Calculated properties

crystal; symmetry; case; functional; remark; result
tetragonal LaSc2InN4; I4/mmm, No. 139; -; PET-OMAD-S (machine-learned potential); -; ΔHf -1.06 eV per atom
cubic PdZn2; Fm-3m, No. 225; -; r2SCAN meta-GGA; -; frequency of the lowest Γ-point optical mode (negative values denote imaginary frequencies) 151.1 cm⁻¹
tetragonal ordered Mg0.5Zn0.5S; I-42d, No. 122; -; HSE06 hybrid DFT; -; calculated E_gap 3.94 eV
anti-ThCr2Si2-type Gd2BiO2; -; (001)-plane biaxial strain: +1%; CHGNet 0.3.0 (machine-learned potential); -; frequency of the lowest Γ-point optical mode (negative values denote imaginary frequencies) 28.31 cm⁻¹
tetragonal Ca2HgNAs; P4/mmm, No. 123; cell parameters taken from Ca2HgNSb; DFT (PBEsol); -; frequency of the lowest Γ-point optical mode (negative values denote imaginary frequencies) 16.22 cm⁻¹
trigonal In4Al2PSb5; P3m1, No. 156; -; HSE06 hybrid DFT; -; ΔHf -0.20 eV per atom
tetragonal Cs2ZnF5; P4/mmm, No. 123; (001)-plane biaxial strain: +1%; HSE06 hybrid DFT; -; frequency of the lowest Γ-point optical mode (negative values denote imaginary frequencies) 50.10 cm⁻¹
BaSi2; P6/mmm; -0.5% uniaxial strain along [11-20]; r2SCAN meta-GGA; -; frequency of the lowest Γ-point optical mode (negative values denote imaginary frequencies) -91.30 cm⁻¹
monoclinic Co2PtNi2; C2/m, No. 12; -; DFT (PBEsol); without LO-TO splitting; maximum zone-center phonon frequency (no LO-TO splitting) 253 cm⁻¹
tetragonal Ag2AuCu; P4/mmm, No. 123; -; r2SCAN meta-GGA; -; "near-Fermi-level density of states (DOS, window half-width ≈ 0.2 eV) 0.257 states/eV per atom; mean carrier speed at the Fermi energy 10.42 10⁵ m/s; Drude ħω_p (rms average over x, y and z) 8.701 eV; unscreened plasma energy in the basal plane 8.818 eV; Drude ħω_p (c-axis component) 8.461 eV; directionally averaged resistivity–mean free path product 8.634 10⁻¹⁶ Ω m²"
hexagonal Ti3Mo3Ge2Si; P-62m, No. 189; -; PBEsol+DMFT; -; "largest long-lived d-shell local moment in the paramagnetic state 0.165 μ_B; instantaneous d-shell moment (maximum over sites) 1.756 μ_B; m*/m_band 1.150"
hexagonal ScNb3Zr2; P-62m, No. 189; cell parameters taken from ScHf3Zr2; DFT (PBEsol); without LO-TO splitting; maximum zone-center phonon frequency (no LO-TO splitting) 209 cm⁻¹